First-principles data

Within BLYP, TiSiC2 (space group P-4m2) is found to have a hole eff. mass (directional harmonic avg.) of 1.285 m_0. Within AM05, CdSb2O6 (space group P-31m) (constrained to the PbSb2O6 lattice) (remark: doubtful) is found to have a hole eff. mass (directional harmonic avg.) of 5.296 m_0. cubic boron monoarsenide (+1.2% (111) biaxial strain) was studied in DFT-PBE, where its hole eff. mass (directional harmonic avg.) equals 0.233 m_0, its energy relative to the unstrained structure equals 4.201 meV per atom and its avg. in-plane stress (+ = tension) equals 3.909 GPa. NaCl-type calcium monosulfide was studied in PBE+D4, where its hole eff. mass (directional harmonic avg.) equals 0.492 m_0. Within DFT-PBEsol, rock-salt rubidium fluoride (remark: doubtful) is found to have a hole eff. mass (directional harmonic avg.) of 2.735 m_0. Within rev-vdW-DF2, BN (boron nitride) (space group Fmm2) (under an applied pressure of 2 GPa) is found to have a hole eff. mass (directional harmonic avg.) of 0.912 m_0. Within PBEsol+D3, rock-salt CaSe (space group Fm-3m) (at 2 GPa) is found to have a hole eff. mass (directional harmonic avg.) of 0.357 m_0. Within DFT (LDA), wurtzite BeO (space group P63mc) is found to have a hole eff. mass (directional harmonic avg.) of 1.052 m_0.